BeCN2 in Pc, no spin | r2SCAN | density 2.19 g/cm³ | cohesive energy 5.84 eV/atom
CrMoO4 in Cmmm, No. 65 | PBE+U | net magnetic moment 0.67 μB per atom
CuBS2 in Pca21, No. 29 | DD-r²SCANH with spin-orbit coupling | excess of the least direct gap over the band gap by DD-r2SCANH 0.00 eV
LiCuO in Cmme | HSE06 | theoretical least direct gap 2.74 eV
HgPtF6 in R-3, No. 148 | PBE | density 6.87 g/cm³ | energy above competing phases -100 meV/atom | cohesive energy 2.99 eV/atom [experiment: density = 7.55 g/cm³ (LiSbF6 type, powder)]
NaPbP2Se6 in P21, No. 4, NM calculation | r2SCAN | volume 26.3 Å³ per atom
Fe2SiO4 in Imm2, No. 44 | r2SCAN | density 4.94 g/cm³ | cohesive energy 5.65 eV/atom | states at Fermi level 0.067 per eV per atom [experiment: Fe2SiO4 (fayalite, Pnma): density = 4.32 g/cm³]
Mg2NiSn in F-43m, No. 216 | PBE | density 5.25 g/cm³ | energy above competing phases 168 meV/atom | cohesive energy 2.78 eV/atom | states at Fermi level 0.42 per eV per atom